DFT results

HSE06 ΔSCF on r²SCAN+rVV10 geometries predicts that a surface Hf atom (bonded to 6 O, and to O of the adsorbate; 1.8 Å below the adsorbate-free surface's top heavy atom; one of 2 alike) beside reacted MeSO3H (split into CH3O3S (on Hf) and H (on O)) on hydroxylated (-111) surface of monoclinic HfO<sub>2</sub> with 2.3 terminal and 2.3 bridging OH groups per nm² (surface coverage 0.76 nm⁻²) (remark: its lab check passed, but had no case like this; other products may be lower; less sure for a transition metal in a compound) has a hafnium 4f7/2 core-electron binding energy shift (ΔCEBE) from the same level in the substrate of 0.14 eV.